Computed values

[r2SCAN] F5Fr2Rh (P4/mmm): magnetization M = 0.0 μB per atom
[HISS] CoCrFePb (F-43m), at the lattice parameters of CrFeCoGe: magnetization M = 1.8 μB per atom
[r2SCAN] CoCuPt2 (Pmmm): magnetization M = 0.7 μB per atom
[HSE06] Cs3CuF6 (P-1): magnetization M = 0.2 μB per atom